Computed values

compound	space group	case	functional	remark	result
Bi3InO	Pm-3m	-	LDA	doubtful	lowest zone-center optical phonon frequency (negative if imaginary) -28.04 1/cm
KScO2	P4/nmm	-	r2SCAN-L	-	formation energy per atom -2.9 eV/atom
Lu5YO9	P3m1	-	r2SCAN+rVV10	-	formation energy per atom -3.9 eV/atom
CdAt3	C2	-	LDA	-	lowest zone-center optical phonon frequency (negative if imaginary) 25.44 1/cm
NaBiSTe	R3m	-	r²SCAN	-	formation energy per atom -0.8 eV/atom
Be2SSe	I-42d	at 16 GPa	r²SCAN	-	static dielectric constant ε0 7
Hg2OTe	Cm	-	MACE-MPA-0 (machine-learned potential)	-	Debye temperature ΘD from the average sound velocity 117.1 K
CaCdZnO3	P21/m	-	LDA	-	electron effective mass m* 0.23 m_0
VGaO3	R-3	-	HSE06	-	lowest zone-center optical phonon frequency (negative if imaginary) 172.6 1/cm
CoSi	Pnma	-	GGA-PBEsol	-	D(E) averaged from about 0.4 eV below to about 0.4 eV above EF 0.546 states/eV per atom
spinel ZnGa2O4	Fd-3m	-1.5% uniaxial strain along [111]	r²SCAN	-	ΔE vs. the undeformed cell 2.158 meV/atom; uniaxial stress (+ tensile, − compressive) -4.439 GPa
Ca3CdF4Cl4	Pm	-	r2SCAN+D3(BJ)	-	theoretical energy gap 4.8 eV
K2CdSiTe4	I-42m	-	BEEF-vdW	-	V/N 35 A^3/atom
Ca2AuAs	Fm-3m	-	revM11	-	theoretical Eg^dir 3.797 eV
LaPtNiGa	R3m	-	LDA	-	D(E) averaged from about 0.2 eV below to about 0.2 eV above EF 0.600 states/eV per atom; avg. Fermi velocity vF 4.522 10⁵ m/s
LaHBrI	R3m	-	HSE06+BSE	doubtful	lowest direct exciton binding energy 0.738 eV; energy of the lowest optically active exciton 3.820 eV; BSE refractive index at 589 nm 2.298
V3IrGeSi3	R3	in the Co3IrGeSi3 lattice	HSE06	-	theoretical energy gap 0.0 eV
CsRb3K2As2	P3m1	+2% uniaxial strain along [0001], other dimensions held	HSE06	-	theoretical energy gap 0.5 eV
Hf3C2N	I4/mmm	-	HISS	-	D(E) averaged from about 0.2 eV below to about 0.2 eV above EF 0.147 states/eV per atom
TaV2MoO6	R3	at 5 GPa	GGA-PBEsol	doubtful: it relaxed to a cell whose proportions differ from the given one's by over 8%; without LO-TO splitting	highest optical phonon frequency at Γ 672 1/cm
Ni3Sb	Pm-3m	-	HSE06	without LO-TO splitting	highest optical phonon frequency at Γ 254 1/cm
Mo6RuCu	Pm-3	-	GGA-PBEsol	-	formation energy per atom 0.1 eV/atom
MgCd3S2Se2	R3m	-	PET-OMAD-S (machine-learned potential)	-	elastic constant C44 13.26 GPa; ν (Hill average) 0.370; longitudinal sound velocity vl (polycrystalline) 3.987 km s⁻¹; polycrystalline transverse sound velocity 1.812 km s⁻¹; Debye temperature ΘD from the average sound velocity 205.7 K
Na2PtI6	R-3	-3% uniaxial deformation along [11-20]	r2SCAN+D3(BJ)	-	ΔE vs. the undeformed cell 2.213 meV/atom; uniaxial stress (+ tensile, − compressive) -0.675 GPa
LiIrGa2	Fm-3m	-	GGA-PBEsol	-	electron-phonon resistivity at 300 K 17 μΩ-cm
Au2AgAl	Immm	-	GGA-PBEsol	-	density 13.42 g/cm³; average nearest-neighbor distance 2.714 Å; lattice parameter a 3.808 Å; unit cell dimension b 4.246 Å; unit-cell parameter c 8.092 Å; average of the 12 shortest interatomic distances from the Al site 2.854 Å
NaAg2BiCl6	R3	-	GGA-PBEsol	-	electron effective mass m* 0.98 m_0
PtRh	Pmmn	-	r2SCAN+SOC	-	D(E) averaged from about 0.2 eV below to about 0.2 eV above EF 1.577 states/eV per atom
WTi2SiC4	P3m1	-	HSE06	-	formation energy per atom 0.0 eV/atom
Y3AlN	Pm-3m	-	PET-OMAD-S (machine-learned potential)	-	arithmetic mean of the Voigt and Reuss shear moduli 68.52 GPa; VRH-averaged elastic modulus E 163.3 GPa; elastic constant C11 178.6 GPa; elastic constant C12 43.16 GPa; elastic constant C44 69.06 GPa; ν (Hill average) 0.192
W2Mo	Cmmm	-	vdW-DF3-opt2	-	V/N 16 A^3/atom
CuHg2GaTe4	I-42m	-	HSE06	-	theoretical energy gap 0.5 eV